r²SCAN on HSE06 geometries run on monoclinic zirconia, Cr substituting for Zr, 0 charge state, S = 1, near-C1 symmetry finished: net unpaired spin on all chromium atoms combined = 2.02 electrons, net unpaired spin on all oxygen atoms combined = -0.05 electrons, net unpaired spin on all zirconium atoms combined = 0.03 electrons